First-principles data

[r2SCAN+rVV10] YScSbTe [R3m]: shortest Sc–Sb bond length = 2.86 Å, shortest Sc–Te bond length = 3.02 Å, shortest Y–Sb bond length = 3.05 Å
[DFT (r2SCAN)] CsKZnH₄ [Cmcm]: shortest Zn–H bond length = 1.63 Å, shortest K–H bond length = 2.77 Å, shortest Cs–H bond length = 2.98 Å
[r2SCAN+U] MoP₄O₁₂ [C2/c]: shortest P–O bond length = 1.44 Å, shortest Mo–O bond length = 1.98 Å
[DFT (r2SCAN)] ZnIn3 [R-3m]: shortest Zn–In bond length = 2.83 Å, NN In–In separation = 3.13 Å